First-principles data

[PET-OMat-S+D3(BJ) (machine-learned potential)] InGa3Te4 (P3m1): volume per atom = 31.0 A^3/atom
[DFT-LDA] orthorhombic GaAl2B3N6 (Amm2, orthorhombic), at 4 gigapascals: calculated bandgap energy = 1.63 eV